Computed values

We ran DFT-HSE06 on a neutral S vacancy (site 3 of 3) in FeMn2S4 [Cm] (28-atom cell, from the pure elements) (remark: doubtful: it includes the strain energy of another functional's geometry) and found that its defect formation energy is 1.79 eV.
When Sr2CoNbO6 [Fm-3m] is calculated with DFT-HSE06, the theoretical widest gap near the Fermi level is 3.681 eV and the theoretical gap between filled and empty levels is 3.681 eV.
We ran HSEsol on Mg2HgZnS4 [I-42m] and found that its volume is 22.1 Å³/atom.
When Ga5P4Sb [Cm] is calculated with DFT-PBEsol, the lowest optical phonon at the zone centre (negative if imaginary) is 55.76 cm⁻¹.
We ran r2SCAN+SOC on a neutral calcium-site vacancy (V_Ca) in Ca3Ru4Ga4 [I-43m] (pure-element reservoirs, 33-atom supercell) (remark: doubtful: it includes the strain energy of another functional's geometry) and found that its defect formation energy is 3.29 eV.
When a neutral germanium-site vacancy (V_Ge) in SrAg4Ge2 [P2/m] (pure-element reservoirs, 28-atom supercell) is calculated with DFT-r2SCAN, the defect formation energy is 0.94 eV.
We ran DFT-PBEsol on zinc replacing iron (Zn_Fe) in HfTaFe4 [F-43m] (1 out of 16) and found that its density of states within about 0.4 eV of the Fermi level is 1.017 states/eV per atom, its spin polarisation near the Fermi level is -13.12 % and its largest spin moment on one atom is 1.608 μB.
When the V2Ru(10-10) surface [P-3m1] (10.9 Å thick film) is calculated with DFT-r2SCAN, the mean distance to the nearest neighbour is 2.481 Å, the distance between the film's outermost nuclei is 9.513 Å and the shortest distance between two atoms is 2.365 Å.
When the MgSnCoF6(11-20) surface [P312] (5.3 Å thick film) is calculated with DFT-HSE06, the theoretical band gap is 5.04 eV.
We ran r2SCAN+D3(BJ) on W2Se3Te [Pm] and found that its mean spacing of the layers is 6.724 Å.
When gallium replacing aluminum (Ga_Al) in ordered In0.5Al0.5As0.5Sb0.5 [R3m] (1 out of 7) is calculated with DFT-r2SCAN, the theoretical widest gap near the Fermi level is 0.377 eV and the theoretical gap between filled and empty levels is 0.377 eV.
We ran DFT-r2SCAN on the Ca2ZnO3(110) surface [Cmc2_1] (11.2 Å thick film) (remark: doubtful: the cells may differ in a second way, such as a distortion that only some of them made, so their differences needn't come from the stated change) and found that its ionization energy is 3.61 eV.